Calculated properties

DD-PBE0 on HSE06 geometries run on monoclinic ZrO2 in P21/c, Al on Zr's site, charge +1, spin 1, about C1 symmetry, nucleus: O with 3 Zr at 2.15 to 2.23 Å, 2.6 Å from the atom with the most spin (remark: a lower, rearranged state exists) finished: ¹⁷O A_iso = -22.6 MHz, anisotropic ¹⁷O hyperfine coupling constant b (A∥ = a + 2b) = -58.4 MHz, oxygen-17 quadrupole coupling constant (QCC) = -12.4 MHz, Voronoi spin population of the atom = 0.757 electrons
DD-PBE0 on HSE06 geometries run on baddeleyite-type hafnia, H interstitial, charge 0, spin 1/2, about C1 symmetry, nucleus: O with 4 Hf at 2.12 to 2.25 Å and 1 H at 2.20 Å, 2.2 Å from the atom with the most spin (remark: this charge is never the stable one) finished: ¹⁷O A_iso = -31.0 MHz, anisotropic ¹⁷O hyperfine coupling constant b (A∥ = a + 2b) = -8.13 MHz, oxygen-17 quadrupole coupling constant (QCC) = -0.71 MHz, Voronoi spin population of the atom = 0.048 electrons
DD-PBE0 on HSE06 geometries run on alpha-Al2O3 in R-3c, N on O's site next to a vacancy of O, charge +2, spin 1/2, about C1 symmetry, nucleus: O with 4 Al at 1.83 to 2.03 Å, 2.78 Å from the atom with the most spin finished: ¹⁷O A_iso = -9.94 MHz, anisotropic ¹⁷O hyperfine coupling constant b (A∥ = a + 2b) = -5.10 MHz, oxygen-17 quadrupole coupling constant (QCC) = 2.25 MHz, Voronoi spin population of the atom = 0.028 electrons
PBEsol on HSE06 geometries run on alpha-quartz silicon dioxide, F interstitial next to Ge incorporated on the Si sublattice, charge 0, spin 1/2, about C1 symmetry, nucleus: O with 2 Si at 1.61 Å, 2.75 Å from the atom with the most spin (remark: HSE06, which gave the structure, may spread the hole too far) finished: ¹⁷O A_iso = -6.24 MHz, anisotropic ¹⁷O hyperfine coupling constant b (A∥ = a + 2b) = -3.80 MHz, oxygen-17 quadrupole coupling constant (QCC) = -5.24 MHz, Voronoi spin population of the atom = 0.022 electrons
DD-PBE0 on HSE06 geometries run on β-gallium(III) oxide, N incorporated on the O sublattice, charge 0, spin 1/2, on the O site with 3 Ga at a mean 1.87 Å, about Cs symmetry, nucleus: O with 3 Ga at 1.85 to 1.96 Å, 2.68 Å from the atom with the most spin finished: ¹⁷O A_iso = -20.0 MHz, anisotropic ¹⁷O hyperfine coupling constant b (A∥ = a + 2b) = -8.71 MHz, oxygen-17 quadrupole coupling constant (QCC) = 5.68 MHz, Voronoi spin population of the atom = 0.049 electrons
HSE06 run on rutile TiO2 in P42/mnm, Al on Ti's site next to a vacancy of O, charge 0, spin 1/2, about C1 symmetry, nucleus: O with 2 Ti at 1.81 to 2.08 Å and 1 Al at 1.86 Å, 2.08 Å from the atom with the most spin finished: ¹⁷O A_iso = 3.67 MHz, anisotropic ¹⁷O hyperfine coupling constant b (A∥ = a + 2b) = -1.14 MHz, oxygen-17 quadrupole coupling constant (QCC) = 1.97 MHz, EFG asymmetry (V_xx − V_yy)/V_zz = 0.32, Voronoi spin population of the atom = 0.011 electrons, s-projected spin magnetization within the atom's PAW sphere = -0.001 electrons
HSE06 run on InGaZnO4 in P2/m, Co on Ga's site, Ga and Zn ordered in rows, charge 0, spin 2, about Cs symmetry, nucleus: O with 1 Co at 1.91 Å, 2 Zn at 1.98 Å and 1 Ga at 2.10 Å, 1.91 Å from the atom with the most spin finished: ¹⁷O A_iso = -15.4 MHz, anisotropic ¹⁷O hyperfine coupling constant b (A∥ = a + 2b) = -4.12 MHz, oxygen-17 quadrupole coupling constant (QCC) = 2.45 MHz, EFG asymmetry (V_xx − V_yy)/V_zz = 0.36, Voronoi spin population of the atom = 0.160 electrons, s-projected spin magnetization within the atom's PAW sphere = 0.008 electrons
DD-PBE0 on HSE06 geometries run on rock-salt magnesia, H interstitial next to the H interstitial, charge -1, spin 1/2, about D2h symmetry, nucleus: O with 6 Mg at 2.05 to 2.19 Å and 1 H at 2.21 Å, 2.21 Å from the atom with the most spin, mean of 4 alike (remark: this charge is never the stable one) finished: ¹⁷O A_iso = -53.2 MHz, anisotropic ¹⁷O hyperfine coupling constant b (A∥ = a + 2b) = -7.52 MHz, oxygen-17 quadrupole coupling constant (QCC) = 0.66 MHz, Voronoi spin population of the atom = 0.046 electrons
PBEsol on HSE06 geometries run on c-indium(III) oxide, N incorporated on the O sublattice next to N incorporated on the O sublattice, charge +1, spin 1/2, about C2 symmetry, nucleus: O with 4 In at 2.11 to 2.24 Å, 2.92 Å from the atom with the most spin, mean of 2 alike (remark: rough, as it's sensitive to the k-mesh) finished: ¹⁷O A_iso = 1.53 MHz, anisotropic ¹⁷O hyperfine coupling constant b (A∥ = a + 2b) = -1.47 MHz
HSE06 run on 4H-silicon carbide, O interstitial next to Al incorporated on the Si sublattice, 4H polytype, charge 0, spin 1/2, on the quasi-cubic site of Si, about Cs symmetry, nucleus: O with 1 C at 1.37 Å, 1 Si at 1.67 Å and 1 Al at 1.86 Å, part of the defect, 1.37 Å from the atom with the most spin finished: ¹⁷O A_iso = -17.7 MHz, anisotropic ¹⁷O hyperfine coupling constant b (A∥ = a + 2b) = -14.8 MHz, oxygen-17 quadrupole coupling constant (QCC) = 8.15 MHz, EFG asymmetry (V_xx − V_yy)/V_zz = 0.79, Voronoi spin population of the atom = 0.081 electrons, s-projected spin magnetization within the atom's PAW sphere = 0.002 electrons
r2SCAN on HSE06 geometries run on wurtzite zinc(II) oxide in P6_3mc, #186, F incorporated on the O sublattice next to Cu incorporated on the Zn sublattice, charge +1, spin 1/2, about Cs symmetry, nucleus: O with 1 Cu at 1.90 Å and 3 Zn at 1.99 to 2.00 Å, 1.9 Å from the atom with the most spin (remark: in a test radical the isotropic part was over 25% off the all-electron value) finished: ¹⁷O A_iso = -45.5 MHz, anisotropic ¹⁷O hyperfine coupling constant b (A∥ = a + 2b) = -21.6 MHz